DFT results

Compound, Symmetry, System, Theory, Remark, Formation energy per atom [eV per atom]
ordered Mg0.8Zn0.2Y, #123, -, PBEsol, -, -0.1
ScTi2Zn6, P6/mmm, -, OFR2, doubtful: it includes the strain energy of another functional's geometry, -0.3
Si2C, P2/m, -, MACE-MPA-0 (machine-learned potential), -, 0.2
SrGeOSe2, #19, -, BEEF-vdW, doubtful: it includes the strain energy of another functional's geometry, -1.5
ordered K1.25Na0.75O, #44, -, r2SCAN, -, -1.2
Y-Ru-Co compound Y2RuCo, #225, -, HSE06, doubtful: it includes the strain energy of another functional's geometry, -0.2
Ga5PAs2Sb2, #119, -, SOGGA, doubtful: it includes the strain energy of another functional's geometry, -0.2
NaSrLaF6 (sodium strontium lanthanum fluoride), #143, -, PBEsol, -, -3.8
Ti5Co6Ni, Immm, -, HSE06, doubtful: it includes the strain energy of another functional's geometry, -0.1
CsRb3Sc4S8, R3m, -, HSE06, -, -1.9
Mn-Ag-Zn compound MnAgZn, #129, -, HSE06, doubtful: it includes the strain energy of another functional's geometry, 0.7
CaMg5As4 (calcium magnesium arsenide), #164, -, PET-OMAD-S (machine-learned potential), -, -0.8
Ti-V-Ru-Ni compound TiV3Ru8Ni4, #139, -, optB86b-vdW, doubtful: it includes the strain energy of another functional's geometry, -0.2
Pt2ZrS2Se4, #8, "free-standing 2D crystal, 1 layer", LDA, doubtful: it includes the strain energy of another functional's geometry, -0.7
RhGe4, P3121, -, HSE06, doubtful: it includes the strain energy of another functional's geometry, -0.2
CsRb2Cr3Se6 (cesium rubidium chromium selenide), #8, -, LDA, -, -0.8
Y3GaS6 (yttrium gallium sulfide), #36, -, MACE-MPA-0 (machine-learned potential), -, -1.7
La2ZnSi, P21/m, -, OFR2, doubtful: it includes the strain energy of another functional's geometry, -0.6
Ta2WMo2S10 (tantalum tungsten molybdenum sulfide), #8, "free-standing 2D crystal, 1 layer", HSE06+D3(BJ), doubtful: it includes the strain energy of another functional's geometry, -1.0
Si11Ge, #5, -, PBEsol, -, 0.1
CdPb2S2Se, #1, -, PBEsol, doubtful: it relaxed to a cell whose proportions differ from the given one's by over 8%, -0.5
Zr2Sn3S7Se3, Cm, -, rVV10, -, -0.9
TiVCoAl, F-43m, -, PBEsol, -, -0.3
ordered Hf0.75Ti0.25Au, #42, -, HSE06, -, -0.5
La-Ag-Al compound La8Ag2Al, #12, -, HSE06, doubtful: it includes the strain energy of another functional's geometry, -0.2
InBiS (indium bismuth sulfide), #12, "free-standing 2D crystal, 1 layer", MS-PBEl, doubtful: it includes the strain energy of another functional's geometry, -0.3
LaZrTe3 (lanthanum zirconium telluride), #12, -, LDA, doubtful: it includes the strain energy of another functional's geometry, -1.2
Cs2CaI4, I4/mmm, -, PBEsol, -, -1.8
1T-Ta2CS2, P-3m1, -, r²SCAN+D3(BJ), -, -1.1
Bi4ScYbO8I2, #139, -, TM, doubtful: it includes the strain energy of another functional's geometry, -1.9
Ge2N2S, Cmc21, -, LDA, -, -0.3
NaSmSe2 (sodium samarium selenide), #166, -, GAM, doubtful: it includes the strain energy of another functional's geometry, -1.0